Simulation summary

| Crystal | Space group | Method | Contrast of the reflectance between polarisations at 633 nm [points] |
|---|---|---|---|
| Li2 O3 Ta1 | Immm, No. 71 | r2SCAN+rVV10 | 92 |